Computed values

compound, space group, case, lab value, functional, remark, computed energy gap [eV]
CoRuLaB2(100), I-4m2, slab thickness = 11.3 Å, -, HISS+SOC, -, 0.00
ZrHf3Se8, R-3m, -, -, HSE06+D3(BJ), -, 0.69
Mg2TaN3, C2/c, -, -, HSEsol, -, 2.62
ScSb3Se4Te2, Cm, "ultrathin sheet, 1L nanosheet", -, DFT-HSE06, -, 1.33
In5AgNi2Pd2(11-20), P3m1, slab thickness = 6.6 Å, -, r2SCAN+rVV10, -, 0.00
Pt4Co, -, "thin film exposing the (10-11) face, ≈7-Å-thick layer, film plane {733} in the underlying cubic frame, outermost Pt exchanged for Ni", -, vdW-DF-cx, -, 0.00
Hg2As3Br(110), C2/c, slab thickness = 12.1 Å, -, HISS, -, 1.84
HgMgTe2, Pmn2_1, -, -, HISS+SOC, -, 1.39
Ga4V2Er, I4/mmm, -, -, DFT-PBEsol, -, 0.00
NiAsS, Pca21, -, -, r2SCAN+SOC, -, 0.00
Pd2HfSi2(100), I4/mmm, slab thickness = 7.8 Å, -, DFT-PBEsol, -, 0.00
double perovskite CoCa2TeO6(010), -, slab thickness = 5.6 Å, -, rMS-RPBEl, -, 0.63
ZrSc4N4(100), I4/m, slab thickness = 10.7 Å, -, HISS, -, 0.00
Pt5Pd3Cr2, Pm, -, -, DFT-HSE06, not the ground state; doubtful: the cell isn't fully relaxed, 0.00
RuTl2Cl2Br4(001), C2/m, slab thickness = 11.6 Å, -, DFT-HSE06, -, 1.23
Au2Y3Ge4(010), C2/m, slab thickness = 4.4 Å, -, DFT (LDA), -, 0.00
SrO2, Pnma, -, -, DFT-PBEsol, -, 2.52
HfLa2MgO6(11-20), R-3, slab thickness = 8.6 Å, -, BEEF-vdW, -, 3.46
Zn4CdO5(100), I-4, slab thickness = 3.7 Å, -, HSE03, -, 2.40
1T-hafnium disulphide, P-3m1, "ultrathin sheet, 2L", HfS2 (P-3m1): band gap 1.96 eV (n-type), PBE0@PBE, -, 2.83
Al2MoO6, P42/mnm, "(001) surface, 8.6 Å film", -, DFT-HSE06, -, 3.01
PtMo2Ti3(010), Cmmm, slab thickness = 6.6 Å, -, DFT-r2SCAN, -, 0.00
FeZr2Sc, -, "thin film exposing the (001) face, ~8 Å thick, indexed on the ordered crystal's axes, outermost Fe replaced by Ru", -, DFT-HSE06, -, 0.00
Pd2NbZr3(110), P4/mmm, slab thickness = 9.5 Å, -, DFT-PBEsol, -, 0.00
Mo2WNb(010), Immm, slab thickness = 9.0 Å, -, DFT-PBEsol, -, 0.00
AgAuTa(110), P4/nmm, slab thickness = 8.1 Å, -, HISS, -, 0.00
RuPtNi2Al2, -, "(110) film, about 8 Å thick, with Ge for the outermost Al", -, DFT-HSE06, -, 0.00
Sr5SSe4(100), I4/mmm, slab thickness = 4.4 Å, -, DFT-HSE06, -, 3.19
Pd2MgAs(100), Cmcm, slab thickness = 8.3 Å, -, DFT-r2SCAN, -, 0.00
YAlSi, -, "(110) film, about 7 Å thick (on the ordered crystal's own axes), with In for the outermost Al", -, DFT-HSE06, -, 0.00
Zn5Sc6Si, Cmmm, -, -, DFT-HSE06, -, 0.00
ZnCuPd3(001), Cmcm, slab thickness = 8.1 Å, -, HISS, -, 0.00